Calculated properties

Compound & Theory & Remark & Migration energy of the Mg interstitial or interstitialcy along [1$\bar{1}$0] [eV] \\
\hline
Mg diffusion along the Σ3 (112)[1-10] symmetric tilt grain boundary in fcc Al & r2SCAN & this method missed its lab check; may depend on the cell's width & 0.81 \\